Simulation summary

hexagonal Co₃Si in #194, (0001) face, 5.9 Å film
functional: optB88-vdW
average DOS within approximately ±0.2 eV of the Fermi level: 1.730 states/eV per atom

monoclinic NiCu in #12, (110) face, 7.2 Å film
functional: PBE
average DOS within approximately ±0.2 eV of the Fermi level: 1.206 states/eV per atom
spin polarization near the Fermi level: -66.36 %
maximum local spin moment: 0.547 μB

orthorhombic PtPdGeSi in #31
functional: PBE
average DOS within approximately ±0.2 eV of the Fermi level: 0.246 states/eV per atom

Au, (111) film, about 12 Å thick, with Pt for the outermost Au
functional: PBE
remark: doubtful
average DOS within approximately ±0.2 eV of the Fermi level: 0.544 states/eV per atom

Hf2NbN3 in P-3m1, (10-10) surface, 8.3 Å film
functional: PBE
average DOS within approximately ±0.2 eV of the Fermi level: 0.465 states/eV per atom

tetragonal Ca₂Au₂Pb in #127, (100) face, 11.9 Å film
functional: PBEsol+D3(BJ)
remark: doubtful
average DOS within approximately ±0.2 eV of the Fermi level: 0.484 states/eV per atom

WSi₂, (001)-cut slab, about 12 Å thick
functional: PBE
average DOS within approximately ±0.2 eV of the Fermi level: 0.531 states/eV per atom

MoB4 in Immm, (110) surface, 7.6 Å film
functional: rev-vdW-DF2
average DOS within approximately ±0.2 eV of the Fermi level: 0.269 states/eV per atom